DFT results

When an O atom (bonded to 2 In and 1 Ga; 2.91 Å from the defect) at an O vacancy holding one H (charge +1; as H on metal; the missing O was bonded to 1 In and 2 Ga; nearest metals Ga at 1.9 Å, Ga at 1.9 Å, In at 2.4 Å, In at 3.4 Å and Ga at 3.5 Å) in amorphous ternary oxide containing indium and gallium in a mole ratio of 1 to 1 is calculated with HSE06 on r2SCAN geometries (remark: such values missed their lab check; a learned potential made the glass), the electric quadrupole coupling constant C_Q of the O-17 nucleus is 5.66 MHz.